Computed values

crystal  space group  functional  result
Ca2ZnIn3  Pmm2, no. 25  r²SCAN  free-carrier plasma energy without interband screening 5.36 eV; unscreened plasma energy (minimum over polarisation directions) 4.03 eV; first (lowest) plasmon energy 11.47 eV; −ε_1/ε_2 at 633 nm 0.50; total solar absorptance of an opaque surface 35 %; visible transmittance T_vis at a film thickness of 10 nm 26 %
VW5Mo4  P4/mmm, no. 123  r²SCAN  free-carrier plasma energy without interband screening 6.52 eV; unscreened plasma energy (minimum over polarisation directions) 6.16 eV; first (lowest) plasmon energy 15.66 eV; total solar absorptance of an opaque surface 36 %; visible transmittance T_vis at a film thickness of 10 nm 18 %; hyperbolic window width 0.00 eV